Formula  Space group  System  Method  Remark  Result
surface reaction NH₃_ads → NH₂_ads + H_ads on single-crystal Rh(100)  -  -  optB88-vdW//rev-vdW-DF2  the same calculation in rev-vdW-DF2 missed its lab check  activation barrier from the adsorbed reactant 1.03 eV; energy of the transition state relative to the gas-phase reactant -0.14 eV
N diffusion along the Σ3 (112)[1-10] symmetric tilt grain boundary in fcc Ir  -  -  RPBE  the same calculation in r2SCAN missed its lab check  segregation energy from its most stable site in bulk Ir (negative if bound) -0.59 eV
amorphous indium-gallium oxide (1:1 In:Ga)  -  Ga atom (bonded to 5 O at 1.89 to 2.19 Å), sample 8, generated by quenching, no defect introduced  HSE06 on r²SCAN geometries  such values missed their lab check; a learned potential made the glass  quadrupole coupling C_Q of ⁷¹Ga -20.8 MHz
gaseous MoSCl3  -  name: trichlorosulfidomolybdenum  binary-encounter-Bethe (BEB) theory on G0W0 levels//ωB97X-D3(BJ)  not checked against measurements  peak total electron-impact ionization cross section 18.7 Å²; electron energy at the peak of the ionization cross section 68 eV
TaSi2  P6222  free-standing 0.97 nm diameter [10-10] nanowire, 42 atoms per repeat, as Ta14Si28  r2SCAN  not checked against measurements; partly reconstructed from the ideal cut  excess energy over the bulk crystal (0 K) 0.799 eV/atom; excess energy per nominal surface area (0 K) 2.14 J/m²
gaseous CuEt  -  name: ethylcopper  G0W0@ωB97X-D3(BJ)//ωB97X-D3(BJ)  not checked against measurements  binding energy of occupied level 1 (counted from the highest, with levels of like energy grouped) 8.2 eV; binding energy of occupied level 2 (counted from the highest, with levels of like energy grouped) 9.8 eV; binding energy of occupied level 3 (counted from the highest, with levels of like energy grouped) 10.3 eV; binding energy of occupied level 4 (counted from the highest, with levels of like energy grouped) 12.1 eV; binding energy of occupied level 5 (counted from the highest, with levels of like energy grouped) 12.5 eV; binding energy of occupied level 6 (counted from the highest, with levels of like energy grouped) 14.0 eV
silanol-terminated SiO₂(101) in the α-cristobalite structure, α_OH = 4.9 OH/nm² (single silanols only)  -  reaction O-WCl4* + H2 → O-WHCl3* + HCl (co-reactant's ligand exchange; following O-H* + WCl5 → O-WCl4* + HCl; the grafted W is bonded to one O and one OH of the surface), 1.63 nm² slab cell  r²SCAN+rVV10  -  Bader charge of the reacting W atom at the transition state 2.34 e; Bader charge of the reacting Cl atom at the transition state -0.42 e
α-aluminium oxide  R3̄c  interstitial Mo, q = +1, S = 1/2, approximately C_i symmetry  r²SCAN on HSE06 geometries  -  net spin on all the Al atoms 0.03 electrons; net spin on all the Mo atoms 0.76 electrons; net spin on all the O atoms 0.21 electrons
product-side complex in the gas-phase protolytic ligand exchange TiHBr₃ + H₂ → TiH₂Br₂ + HBr  -  singlet spin state  ωB97X-D3(BJ)  -  Ti-Br distance (bond that the reaction breaks) 2.69 Å; Ti-Br Mayer bond order (bond that the reaction breaks) 0.41; H-H distance (bond that the reaction breaks) 2.59 Å; H-H Mayer bond order (bond that the reaction breaks) 0.00; Ti-H distance (bond that the reaction forms) 1.66 Å; Ti-H Mayer bond order (bond that the reaction forms) 0.85
H/Si(001)-(2×1) (fully covered apart from the reacting sites)  -  band of the rock of GeH3 bonded to Ge (mixed with the rock of GeH3 bonded to Si; 2 modes per cell) at the reacting site after the step Ge2H6(g) → GeH3* + GeH3* (at neighbouring atoms of two dimers in one row (bare Si and bare Ge)), lateral cell size 2.4 nm²  PBEsol  not checked against measurements; the product may have lower forms  infrared intensity (per cell, field normal to the surface) 0.7 km/mol
2-atom tin cluster supported on β-Si₃N₄(101̄0) bearing 4.5 NH₂ and 4.5 NH per square nanometre  -  energetically preferred flat adsorption geometry  r²SCAN+rVV10  may include a change of the surface itself  shortest Sn-Sn distance within the cluster 2.75 Å; shortest distance to a surface N atom 2.38 Å; net Bader charge on the cluster -0.07 e; net Hirshfeld spin moment on the cluster 0.0 μB; adhesion energy against the free cluster frozen in this shape (positive if bound) 1.62 eV
calcium difluoride  Fm3̄m  Nb incorporated on the Ca sublattice  r²SCAN with HSE06 band edges  -  zero phonon line (electron capture at charge +2) 5.02 eV; relaxation energy (electron capture at charge +2) 2.47 eV; mean phonon energy (electron capture at charge +2) 42 meV; lower bound on the Huang Rhys factor (electron capture at charge +2) 58.3; classical barrier to nonradiative capture (electron capture at charge +2) 0.65 eV; emission width at 300 K (electron capture at charge +2) 0.93 eV